Computed values

[r²SCAN] cubic Ca₃AsBr₃ (Pm3̄m, no. 221): magnetic moment = 0.00 μB per atom
[r²SCAN] trigonal LiBF₄ (lithium borofluoride) (P3₁21, no. 152): magnetic moment = 0.00 μB per atom
[r2SCAN+rVV10] tetragonal AgIn₂SbTe₂ (I4̄m2, no. 119): magnetic moment = 0.00 μB per atom
[r2SCAN+rVV10] urea (carbamide): magnetic moment = 0.00 μB per atom
[r2SCAN+rVV10] orthorhombic Ni₅Si (nickel silicide) (Cmmm, no. 65): magnetic moment = 0.31 μB per atom
[r²SCAN] cubic SrVO3 (Pm-3m): magnetic moment = 0.20 μB per atom
[r²SCAN] tetragonal CsInH₄ (cesium indium hydride) (I4₁/amd, no. 141): magnetic moment = 0.00 μB per atom
[r²SCAN] YAB (yttrium aluminium borate): magnetic moment = 0.00 μB per atom
[r²SCAN] CaCu5-type YCu₅: magnetic moment = 0.00 μB per atom
[r2SCAN+rVV10] monoclinic CdBiP (cadmium bismuth phosphide) (C2, no. 5): magnetic moment = 0.00 μB per atom
[r²SCAN] tetragonal KPN₂ (I4̄2d, no. 122): magnetic moment = 0.00 μB per atom
[r²SCAN] HT-TbTiGe (remark: 4f moments left out): magnetic moment = 0.63 μB per atom
[r2SCAN+rVV10] monoclinic CaGeTe₂ (Pm, no. 6): magnetic moment = 0.00 μB per atom
[r²SCAN] orthorhombic intermetallic Ni₅Pd₁₂Zn (Cmmm, no. 65) (remark: the magnetic order is undecided): magnetic moment = 0.44 μB per atom
[HSEsol] BaTa2O6 (P-31m): magnetic moment = 0.00 μB per atom
[r²SCAN] Ti5In4Ga (P4/mmm): magnetic moment = 0.00 μB per atom
[r²SCAN] Ti₂GeC MAX phase: magnetic moment = 0.00 μB per atom
[r²SCAN] Y3MgN (Imma): magnetic moment = 0.00 μB per atom
[HSE06+D3] tetragonal SrB₂Se₄ (I422, no. 97): magnetic moment = 0.00 μB per atom
[r2SCAN+D4] orthorhombic CClF₃ (Freon 13) (Cmc2₁, no. 36): magnetic moment = 0.00 μB per atom
[r²SCAN] MnNi3Ga (C2/c): magnetic moment = 0.00 μB per atom
[r²SCAN] Li3WO4 (P2/c) (remark: the magnetic order is undecided): magnetic moment = 0.00 μB per atom
[r²SCAN] Tl8Pb (I4/mmm): magnetic moment = 0.00 μB per atom
[r²SCAN] trigonal NaSr₂Ta₃O₉ (sodium strontium tantalum oxide) (P3̄m1, no. 164): magnetic moment = 0.00 μB per atom
[r²SCAN] cubic Co₃SnB (cobalt tin boride) (Pm3̄m, no. 221): magnetic moment = 0.56 μB per atom
[r2SCAN+rVV10] Mg2HgTe2Se (Cmc21): magnetic moment = 0.00 μB per atom
[r2SCAN+U] orthorhombic DyGaO₃ (dysprosium orthogallate) (Pnma, no. 62) (remark: 4f moments left out): magnetic moment = 0.00 μB per atom
[r2SCAN+rVV10] hexagonal SrCaP₂ (strontium calcium phosphide) (P6̄2m, no. 189): magnetic moment = 0.00 μB per atom
[r²SCAN] cubic Rb₂KAsBr₆ (Fm3̄m, no. 225): magnetic moment = 0.00 μB per atom
[r²SCAN] orthorhombic intermetallic Tb₁₁Au₄In₉ (Cmmm, no. 65) (remark: 4f moments left out): magnetic moment = 0.00 μB per atom
[r²SCAN] Nb2InC MAX phase (P63/mmc): magnetic moment = 0.00 μB per atom
[r2SCANh] Ruddlesden–Popper Sr₃V₂O₇: magnetic moment = 0.00 μB per atom